Calculated properties

## cross-layer V_Se–S_Se complex in freestanding single-layer 2H-WSe2
HSE06 hybrid DFT results
remark: not checked against measurements
formation energy when neutral (from α-S and solid Se): 2.44 eV

## W substitutional at the Se site of freestanding single-layer 2H-MoSe2
r²SCAN+rVV10 results
remark: not checked against measurements
formation energy when neutral (from bcc W and solid Se): 6.18 eV